antipolar orthorhombic (Pbca) Hf$_{0.5}$Zr$_{0.5}$O$_2$ doped with 12.5 cat.% Ga, charge-compensated by oxygen vacancies on 3.12% of the O sites, clamped to the polar phase's (001) plane at +2% biaxial strain, in its own lowest orientation, one quasi-random Hf14Zr14Ga4O62 cell by DFT (r2SCAN) (remark: not checked against measurements) → shortest axis of the pseudocubic unit cell 4.920 Å, intermediate axis length of the pseudocubic unit cell 5.127 Å, maximum pseudocubic lattice parameter 5.377 Å
Pca2₁ HfO$_2$ with 6.25% Gd on cation sites, compensated by vacancies on 1.56% of O sites, clamped to the polar phase's (111) plane at -3% biaxial strain, in its own lowest orientation, one quasi-random Hf30Gd2O63 cell by r2SCAN+rVV10 (remark: not checked against measurements) → shortest axis of the pseudocubic unit cell 5.009 Å, intermediate axis length of the pseudocubic unit cell 5.046 Å, maximum pseudocubic lattice parameter 5.182 Å
Ba/Mo co-substituted ZrO$_2$ (monoclinic, P21/c) with cation fractions of 3.12% and 3.12%, respectively, stress-free, one quasi-random Zr30BaMoO64 cell by DFT (LDA) (remark: not checked against measurements) → shortest axis of the pseudocubic unit cell 5.097 Å, intermediate axis length of the pseudocubic unit cell 5.204 Å, maximum pseudocubic lattice parameter 5.220 Å
ZrO$_2$ in the antipolar Pbca structure, dual-substituted on the cation sublattice with 12.5% Sc and 6.25% Mo, stress-free, one quasi-random Zr26Sc4Mo2O64 cell by DFT-PBEsol (remark: not checked against measurements) → shortest axis of the pseudocubic unit cell 5.005 Å, intermediate axis length of the pseudocubic unit cell 5.055 Å, maximum pseudocubic lattice parameter 5.230 Å
HfO$_2$:Al,H (Pbcn, Al cation fraction 3.12%, H anion fraction 1.56%), stress-free, one quasi-random Hf31AlO63H cell by DFT-PBEsol (remark: not checked against measurements) → shortest axis of the pseudocubic unit cell 4.900 Å, intermediate axis length of the pseudocubic unit cell 5.183 Å, maximum pseudocubic lattice parameter 5.698 Å
antipolar orthorhombic (Pbca) ZrO2 with Ba on 6.25% of the cation sites and Ta on 12.5% of the cation sites, stress-free, one quasi-random Zr26Ta4Ba2O64 cell by DFT (r2SCAN) (remark: not checked against measurements) → shortest axis of the pseudocubic unit cell 5.076 Å, intermediate axis length of the pseudocubic unit cell 5.130 Å, maximum pseudocubic lattice parameter 5.298 Å
Hf$_{0.5}$Zr$_{0.5}$O$_2$ in the antipolar Pbca structure, dual-substituted on the cation sublattice with 6.25% Mg and 12.5% Nb, stress-free, one quasi-random Hf13Zr13Nb4Mg2O64 cell by DFT-PBEsol (remark: not checked against measurements) → shortest axis of the pseudocubic unit cell 4.981 Å, intermediate axis length of the pseudocubic unit cell 5.041 Å, maximum pseudocubic lattice parameter 5.210 Å
o-ZrO$_2$ (Pca2₁, polar) with 3.12% of O sites vacant and uncompensated, clamped to the polar phase's (111) plane at 0% biaxial strain, in its own lowest orientation, Zr32O62 cell by DFT-PBEsol (remark: not checked against measurements) → shortest axis of the pseudocubic unit cell 5.049 Å, intermediate axis length of the pseudocubic unit cell 5.051 Å, maximum pseudocubic lattice parameter 5.252 Å
ZrO$_2$:Al (tetragonal P42/nmc, 6.25 cat.% Al, compensating V_O at 1.56% of O sites, dopants sequentially filling adjacent cation planes ⊥ polar-phase c axis), stress-free, Zr30Al2O63 cell by hybrid DFT (HSE06) (remark: not checked against measurements) → shortest axis of the pseudocubic unit cell 5.061 Å, intermediate axis length of the pseudocubic unit cell 5.062 Å, maximum pseudocubic lattice parameter 5.189 Å
non-polar Pbcn phase of HfO$_2$ with 6.25% of the cations replaced by Sc and 3.12% by W, stress-free, one quasi-random Hf29Sc2WO64 cell by r2SCAN+rVV10 (remark: not checked against measurements) → shortest axis of the pseudocubic unit cell 4.888 Å, intermediate axis length of the pseudocubic unit cell 5.199 Å, maximum pseudocubic lattice parameter 5.713 Å
antipolar orthorhombic (Pbca) HfO$_2$ doped with 6.25 cat.% Sc, charge-compensated by oxygen vacancies on 1.56% of the O sites, clamped to the polar phase's (111) plane at +3% biaxial strain, in its own lowest orientation, one quasi-random Hf30Sc2O63 cell by r2SCAN+rVV10 (remark: not checked against measurements) → shortest axis of the pseudocubic unit cell 5.073 Å, intermediate axis length of the pseudocubic unit cell 5.108 Å, maximum pseudocubic lattice parameter 5.290 Å
AFE Pbca Hf$_{0.5}$Zr$_{0.5}$O$_2$ containing substitutional C (1.56% of anion sites) and compensating O vacancies (1.56% of O sites), stress-free, one quasi-random Hf16Zr16CO62 cell by DFT-PBEsol (remark: not checked against measurements) → shortest axis of the pseudocubic unit cell 5.014 Å, intermediate axis length of the pseudocubic unit cell 5.080 Å, maximum pseudocubic lattice parameter 5.234 Å
antipolar orthorhombic (Pbca) Hf0.5Zr0.5O2 with La on 6.25% of the cation sites and Ta on 6.25% of the cation sites, clamped to the polar phase's (001) plane at +2% biaxial strain, in its own lowest orientation, one quasi-random Hf14Zr14La2Ta2O64 cell by r2SCAN+rVV10 (remark: not checked against measurements) → shortest axis of the pseudocubic unit cell 4.966 Å, intermediate axis length of the pseudocubic unit cell 5.180 Å, maximum pseudocubic lattice parameter 5.378 Å
Pca2₁ HfO$_2$ with 6.25% La on cation sites, compensated by vacancies on 1.56% of O sites, clamped to the polar phase's (111) plane at -1% biaxial strain, in its own lowest orientation, one quasi-random Hf30La2O63 cell by DFT (r2SCAN) (remark: not checked against measurements) → shortest axis of the pseudocubic unit cell 5.040 Å, intermediate axis length of the pseudocubic unit cell 5.098 Å, maximum pseudocubic lattice parameter 5.254 Å
antipolar orthorhombic (Pbca) HfO$_2$ doped with 6.25 cat.% In, charge-compensated by oxygen vacancies on 1.56% of the O sites, clamped to the polar phase's (111) plane at +2% biaxial strain, in its own lowest orientation, one quasi-random Hf30In2O63 cell by r2SCAN+rVV10 (remark: not checked against measurements) → shortest axis of the pseudocubic unit cell 5.061 Å, intermediate axis length of the pseudocubic unit cell 5.084 Å, maximum pseudocubic lattice parameter 5.267 Å
antipolar orthorhombic (Pbca) HfO2 with Tb on 12.5% of the cation sites and compensating vacancies on 3.12% of the O sites, stress-free, one quasi-random Hf28Tb4O62 cell by r2SCAN+rVV10 (remark: not checked against measurements) → shortest axis of the pseudocubic unit cell 5.046 Å, intermediate axis length of the pseudocubic unit cell 5.114 Å, maximum pseudocubic lattice parameter 5.250 Å
t-phase Hf$_{0.25}$Zr$_{0.75}$O$_2$ (P42/nmc) with 6.25% Mg (cation-site basis) and 3.12% compensating O vacancies (O-site basis), stress-free, one quasi-random Zr23Hf7Mg2O62 cell by DFT-PBEsol (remark: not checked against measurements) → shortest axis of the pseudocubic unit cell 5.064 Å, intermediate axis length of the pseudocubic unit cell 5.070 Å, maximum pseudocubic lattice parameter 5.143 Å
non-polar Pbcn phase of HfO$_2$ with 6.25% of the cations replaced by Ba and 6.25% by Mo, stress-free, one quasi-random Hf28Ba2Mo2O64 cell by r2SCAN+rVV10 (remark: not checked against measurements) → shortest axis of the pseudocubic unit cell 4.987 Å, intermediate axis length of the pseudocubic unit cell 5.170 Å, maximum pseudocubic lattice parameter 5.658 Å
monoclinic P21/c phase of HfO$_2$ with 3.12% of the O atoms removed for charge compensation and 12.5% of the cations replaced by La, layer by layer, in adjacent cation planes normal to the b axis of the ferroelectric phase, stress-free, Hf28La4O62 cell by DFT-PBEsol (remark: not checked against measurements) → shortest axis of the pseudocubic unit cell 5.177 Å, intermediate axis length of the pseudocubic unit cell 5.204 Å, maximum pseudocubic lattice parameter 5.311 Å
Mg/Ta co-substituted HfO$_2$ (monoclinic, P21/c) with cation fractions of 3.12% and 6.25%, respectively, stress-free, one quasi-random Hf29Ta2MgO64 cell by hybrid DFT (HSE06) (remark: not checked against measurements) → shortest axis of the pseudocubic unit cell 5.113 Å, intermediate axis length of the pseudocubic unit cell 5.160 Å, maximum pseudocubic lattice parameter 5.295 Å
HfO$_2$:Ti (Pca2₁, Ti on 6.25% of cation sites), clamped to the polar phase's (001) plane at +1% biaxial strain, in its own lowest orientation, one quasi-random Hf30Ti2O64 cell by DFT-PBEsol (remark: not checked against measurements) → shortest axis of the pseudocubic unit cell 4.976 Å, intermediate axis length of the pseudocubic unit cell 5.049 Å, maximum pseudocubic lattice parameter 5.271 Å
monoclinic (P21/c) ZrO2 with Y on 6.25% of the cation sites and W on 3.12% of the cation sites, stress-free, one quasi-random Zr29Y2WO64 cell by r2SCAN+rVV10 (remark: not checked against measurements) → shortest axis of the pseudocubic unit cell 5.137 Å, intermediate axis length of the pseudocubic unit cell 5.242 Å, maximum pseudocubic lattice parameter 5.294 Å
antipolar orthorhombic (Pbca) HfO2 with Ce on 12.5% of the cation sites, clamped to the polar phase's (001) plane at -2% biaxial strain, in its own lowest orientation, one quasi-random Hf28Ce4O64 cell by DFT-PBEsol (remark: not checked against measurements) → shortest axis of the pseudocubic unit cell 4.970 Å, intermediate axis length of the pseudocubic unit cell 5.160 Å, maximum pseudocubic lattice parameter 5.269 Å
monoclinic (P21/c) Hf0.5Zr0.5O2 with Sc on 6.25% of the cation sites and Cl on 3.12% of the anion sites, stress-free, one quasi-random Hf15Zr15Sc2O62Cl2 cell by DFT (r2SCAN) (remark: not checked against measurements) → shortest axis of the pseudocubic unit cell 5.145 Å, intermediate axis length of the pseudocubic unit cell 5.253 Å, maximum pseudocubic lattice parameter 5.277 Å
tetragonal (P42/nmc) HfO2 with C on 1.56% of the anion sites and compensating vacancies on 1.56% of the O sites, stress-free, Hf32CO62 cell by DFT (r2SCAN) (remark: not checked against measurements; the tetragonal cell is distorted, and is tetragonal only on average) → shortest axis of the pseudocubic unit cell 5.075 Å, intermediate axis length of the pseudocubic unit cell 5.103 Å, maximum pseudocubic lattice parameter 5.179 Å
antipolar orthorhombic (Pbca) Hf$_{0.5}$Zr$_{0.5}$O$_2$ doped with 6.25 cat.% Eu, charge-compensated by oxygen vacancies on 1.56% of the O sites, stress-free, one quasi-random Hf15Zr15Eu2O63 cell by DFT (LDA) (remark: not checked against measurements) → shortest axis of the pseudocubic unit cell 4.989 Å, intermediate axis length of the pseudocubic unit cell 5.048 Å, maximum pseudocubic lattice parameter 5.211 Å